Simulation summary

[r2SCAN] GaZrMg in I4/mmm: formation energy = -0.43 eV atom⁻¹
[r2SCAN+rVV10] Tl2PdBr3F in Amm2: formation energy = -0.97 eV atom⁻¹
[r2SCAN] IrPd2Ga8 in C2/m: formation energy = -0.34 eV atom⁻¹
[r2SCAN+rVV10] GdCs₃O₃ in C2/m: formation energy = -2.11 eV atom⁻¹
[r2SCAN] magnesium titanate in P-1: formation energy = -3.11 eV atom⁻¹; vs experiment: MgTiO3 (trigonal, R-3): formation enthalpy -1572.6 kJ/mol (298 K)
[r2SCAN+rVV10] Ag₂CsAtCl₂ in P2₁/m: formation energy = -1.06 eV atom⁻¹
[r2SCAN] Zn₂Rh₇Ca₃ in R-3m: formation energy = -0.45 eV atom⁻¹
[r2SCAN] Cs2GeP4O13 in P-1: formation energy = -2.33 eV atom⁻¹
[r2SCAN+rVV10] K2TiSnCl8 in P2/m: formation energy = -1.81 eV atom⁻¹
[r2SCAN] Am₂CoRaS₅ in I4/mcm: formation energy = -1.75 eV atom⁻¹
[r2SCAN] calcium hexafluorotitanate in R-3: formation energy = -3.91 eV atom⁻¹
[r2SCAN] InPd₉La₂ in Cmmm: formation energy = -0.69 eV atom⁻¹